First-principles data

Crystal; Symmetry; Functional; Formation energy [eV/atom]; experimental value
antifluorite rubidium sulfide; Fm3̄m, #225; HSE06 hybrid DFT; -1.09; formation enthalpy = -83.2 kcal/mol (298 K)